Tl2Ga2Te3Se in Fmm2 / DFT (PBEsol) / formation energy: -0.37 eV atom⁻¹
Al2BN3, freestanding sheet / revPBE+D3(BJ) / formation energy: -0.73 eV atom⁻¹
C3Nb2Ta in Immm, lead substituting for tantalum (PbTa), +2% equibiaxial strain in (001) ∥ cubic {110}, replacing 1 in every 5 / DFT (LDA) / DOS within ~0.4 eV of E_F: 0.309 states/eV per atom
GaSiTh in I-4m2 / DFT (PBEsol) (remark: without LO-TO splitting) / top zone-centre optical mode: 380 cm^-1
NiPtSi2 in Pmn2_1 / DFT (LDA) / formation energy: -0.64 eV atom⁻¹
Al2As3In in Imm2 / PET-OMat-S (machine-learned potential) / formation energy: -0.39 eV atom⁻¹
Pt3S2Se6Sn in P2/m, freestanding sheet, 2 ML / PBE+D3(BJ) / average nearest-neighbour interatomic distance: 2.482 Å / height difference Δz between the highest and lowest atoms: 8.476 Å / mean layer spacing: 5.295 Å
ordered Sn1.5Ge1.5H, freestanding sheet, F-terminated in place of the outermost H / DFT (PBE) / E_vac − E_F: 6.60 eV
BiSb3Se4Te2 in Pm / HSE06@PBE / calculated lowest direct band-gap energy E_dir: 0.858 eV
Pd3P2S8 in P-3m1, Sn substituting for P, 1 in 4 / DFT (PBE) (remark: doubtful: the moment doesn't fit the electron count, so bands are partly filled on this k-mesh) / total spin moment per cell: 0.632 μ_B / highest spin moment of any atom: 0.131 μ_B
Al2GaInO6 in R3 / DFT (r2SCAN) / electron effective mass m*: 0.33 mₑ
S4SeTeZn6 in P3m1, neutral missing sulfur atom (VS) (site 1 of 4), 36-atom host supercell, chemical potentials taken from the elemental phases / DFT (PBEsol) / defect formation energy: 3.88 eV
(11-20)-oriented Al4C2Si surface in R-3m, film thickness 7.1 Å / DFT (r2SCAN) / E_vac − E_CBM: 3.76 eV
C5Hf4W in R-3m, titanium substituting for hafnium (TiHf) (site 1 of 2), 1 of 12 replaced / DFT (PBEsol) / DOS within ~0.4 eV of E_F: 0.205 states/eV per atom
NbSi2 in P3_212, neutral missing niobium atom (VNb), 27-atom supercell / DFT (PBE) / mean radial shift ⟨Δr⟩ of the defect's first neighbours (negative if inward): -0.062 Å / largest displacement magnitude among host-lattice atoms: 0.155 Å
AlCu in P-1 / DFT (PBE) / DOS within ~0.4 eV of E_F: 0.205 states/eV per atom